CuAgIrBr₆ (#146), +2.4% biaxial strain in the (0001) plane, other dimensions held
functional: rVV10
remark: doubtful: the smearing may have much effect on the result
net spin moment: 0.10 Bohr magnetons per atom

Ti2SnPtS8 (P2/m)
functional: r²SCAN+D3(BJ)
mean bond length between the S site and its 3 nearest neighbours: 2.457 Å

TiZr2C2 (Immm), +1% biaxial strain in the (001) plane
functional: HSE06
mean density of states in a window of roughly ±0.2 eV centred on E_F: 0.394 states/eV per atom
strain energy per atom: 3.847 meV atom⁻¹
mean in-plane stress (negative in compression): 4.206 GPa

cubic barium titanate (#221), at 8 GPa
functional: GW (G0W0@PBEsol)
calculated E_g^dir: 3.337 eV
observed: BaTiO3 (Pm-3m) at ambient pressure: band gap 3.41 eV (thermal gap from high-temperature equilibrium conductivity (above 600 C), conductivity minimum vs PO2)

Sr₂IrPt (#160)
functional: revTPSS
remark: doubtful: it includes the strain energy of another functional's geometry
formation energy per atom: -0.31 eV/atom

MnIrO₄ (#12)
functional: MS-B86bl
remark: doubtful
mean density of states in a window of roughly ±0.2 eV centred on E_F: 0.400 states/eV per atom
spin polarization ratio near the Fermi energy: 63.87 %
maximum spin magnetic moment on a single atom: 2.984 Bohr magnetons

V₄TaC₅ (#87)
functional: HISS
calculated band gap: 0.00 eV

Au2MgSiS3Se (Cm)
functional: GGA-PBEsol
lowest optical phonon frequency at Γ (imaginary shown as negative): 26.55 cm-1
threshold energy for strong absorption (10 per micrometer): 2.028 eV
optical reflectivity at a wavelength of 589 nm: 31.93 %
RI at 589 nm: 3.517
extinction coefficient κ (λ = 589 nm): 0.513
RI at 193 nm: 2.131